First-principles data

r²SCAN predicts that Y₄CTe (C2/c) has a mean Bader charge (Y) of 1.06 e, a mean Bader charge (C) of -2.43 e and a mean Bader charge (Te) of -1.79 e. r²SCAN predicts that TbScGe (I4/mmm) has a mean Bader charge (Tb) of 1.37 e and a mean Bader charge (Ge) of -2.31 e. r²SCAN gives TiTa₂W₃ (P4/mmm) a mean Bader charge (Ti) of 1.20 e, a mean Bader charge (Ta) of 0.66 e and a mean Bader charge (W) of -0.84 e. r²SCAN+U gives BaCaMoF7 (P21/c) a mean Bader charge (Ba) of 1.76 e, a mean Bader charge (Ca) of 1.69 e, a mean Bader charge (Mo) of 2.15 e and a mean Bader charge (F) of -0.80 e. r²SCAN gives Mn6Sn2CN (P4/mmm) a mean Bader charge (Mn) of 0.78 e, a mean Bader charge (Sn) of -0.66 e, a mean Bader charge (C) of -1.69 e and a mean Bader charge (N) of -1.67 e. r²SCAN+U gives Na₃Cr₂MoO₆ (C2/m) a mean Bader charge (Na) of 0.86 e, a mean Bader charge (Cr) of 1.82 e, a mean Bader charge (Mo) of 1.87 e and a mean Bader charge (O) of -1.35 e. r²SCAN predicts that Hf₃V₈W (P3m1) has a mean Bader charge (Hf) of 1.03 e, a mean Bader charge (V) of -0.24 e and a mean Bader charge (W) of -1.16 e. r²SCAN predicts that Hf₃Cu₂In₃ (P6̄2m) has a mean Bader charge (Hf) of 1.28 e, a mean Bader charge (Cu) of -1.12 e and a mean Bader charge (In) of -0.53 e. r²SCAN+rVV10 gives C₂₈H₁₈Cl₆Cu₂N₂O₁₆ (P1̄) a mean Bader charge (N) of -1.37 e, a mean Bader charge (H) of 0.40 e, a mean Bader charge (Cu) of 1.26 e, a mean Bader charge (C) of 0.47 e, a mean Bader charge (O) of -1.19 e and a mean Bader charge (Cl) of -0.21 e. r²SCAN predicts that Cs₂Tl₃Pb (C2/c) has a mean Bader charge (Cs) of 0.69 e, a mean Bader charge (Tl) of -0.32 e and a mean Bader charge (Pb) of -0.44 e. r²SCAN predicts that Mn₃FeAs₂ (Ibam) has a mean Bader charge (Mn) of 0.72 e, a mean Bader charge (Fe) of 0.25 e and a mean Bader charge (As) of -1.21 e. r²SCAN predicts that La₈NiIr₃Au₄ (R3̄m) has a mean Bader charge (La) of 1.45 e, a mean Bader charge (Ni) of -1.36 e, a mean Bader charge (Ir) of -1.82 e and a mean Bader charge (Au) of -1.20 e. r²SCAN predicts that Sr₆Ge₂N (P2₁/c) has a mean Bader charge (Sr) of 1.25 e, a mean Bader charge (Ge) of -2.51 e and a mean Bader charge (N) of -2.02 e. r²SCAN gives Ru₂NbGe (I4/mmm) a mean Bader charge (Ru) of -0.66 e, a mean Bader charge (Nb) of 1.33 e and a mean Bader charge (Ge) of -0.01 e. r²SCAN+U gives Sr₄Ti₄O₁₁ (Amm2) a mean Bader charge (Sr) of 1.61 e, a mean Bader charge (Ti) of 2.15 e and a mean Bader charge (O) of -1.36 e. r²SCAN predicts that KTlV₂O₆ (C2/c) has a mean Bader charge (K) of 0.89 e, a mean Bader charge (Tl) of 0.85 e, a mean Bader charge (V) of 2.24 e and a mean Bader charge (O) of -1.04 e. r²SCAN+rVV10 gives FrP₁₅ (P1̄) a mean Bader charge (Fr) of 0.81 e and a mean Bader charge (P) of -0.05 e. r²SCAN gives Na2SrSn4 (C2/c) a mean Bader charge (Na) of 0.80 e, a mean Bader charge (Sr) of 1.39 e and a mean Bader charge (Sn) of -0.75 e. r²SCAN+rVV10 gives C₁₂H₈Cl₂N₂ (P2₁/c) a mean Bader charge (C) of 0.07 e, a mean Bader charge (H) of 0.09 e, a mean Bader charge (N) of -0.51 e and a mean Bader charge (Cl) of -0.25 e. r²SCAN gives Rb2Mg2O3 (P21/c) a mean Bader charge (Rb) of 0.77 e, a mean Bader charge (Mg) of 1.72 e and a mean Bader charge (O) of -1.66 e. r²SCAN+rVV10 gives C₁₇H₁₃NO (P1̄) a mean Bader charge (C) of 0.08 e, a mean Bader charge (H) of 0.09 e, a mean Bader charge (O) of -1.26 e and a mean Bader charge (N) of -1.36 e. r²SCAN predicts that YTi4Ru5 (P4/mmm) has a mean Bader charge (Y) of 1.44 e, a mean Bader charge (Ti) of 1.45 e and a mean Bader charge (Ru) of -1.45 e. r²SCAN predicts that Ba₉Nb₁₀O₃₀ (P1̄) has a mean Bader charge (Ba) of 1.57 e, a mean Bader charge (Nb) of 2.55 e and a mean Bader charge (O) of -1.32 e. r²SCAN gives MgTiNb (Cmme) a mean Bader charge (Mg) of 0.63 e, a mean Bader charge (Ti) of -0.23 e and a mean Bader charge (Nb) of -0.40 e. r²SCAN predicts that Sr₂BeZrS₅ (Cmc2₁) has a mean Bader charge (Sr) of 1.55 e, a mean Bader charge (Be) of 1.67 e, a mean Bader charge (Zr) of 2.22 e and a mean Bader charge (S) of -1.40 e. r²SCAN+U predicts that Cs₄MoF₇ (C2/m) has a mean Bader charge (Cs) of 0.91 e, a mean Bader charge (Mo) of 2.15 e and a mean Bader charge (F) of -0.83 e. r²SCAN gives HfPd12Al3 (P4/mmm) a mean Bader charge (Hf) of 1.86 e, a mean Bader charge (Pd) of -0.58 e and a mean Bader charge (Al) of 1.70 e. r²SCAN+U+rVV10 predicts that CoMnBr₄ (C2/m) has a mean Bader charge (Co) of 1.14 e, a mean Bader charge (Mn) of 1.35 e and a mean Bader charge (Br) of -0.62 e. r²SCAN+rVV10 gives C₁₀H₁₈O₄ (P1̄) a mean Bader charge (C) of 0.43 e, a mean Bader charge (H) of 0.02 e and a mean Bader charge (O) of -1.18 e. r²SCAN gives CsSc(SO₄)₂ (P3̄m1) a mean Bader charge (Cs) of 0.93 e, a mean Bader charge (Sc) of 2.25 e, a mean Bader charge (S) of 4.14 e and a mean Bader charge (O) of -1.43 e. r²SCAN+rVV10 gives Rb5AuSb2 (R-3m) a mean Bader charge (Rb) of 0.71 e, a mean Bader charge (Au) of -0.88 e and a mean Bader charge (Sb) of -1.33 e. r²SCAN+rVV10 gives Fr2NaAmBr6 (Fm-3m) a mean Bader charge (Fr) of 0.88 e, a mean Bader charge (Na) of 0.87 e, a mean Bader charge (Am) of 1.87 e and a mean Bader charge (Br) of -0.75 e.